Computed values

At the r²SCAN shifted to the HSE06 gap level, Ba₂OsO₅(OH) [No. 8] shows a n(589 nm) at 28° from the a axis of 2.16, a refractive index along the b axis at 589 nm of 2.27 and a refractive index (589 nm, 15° from c) of 2.37.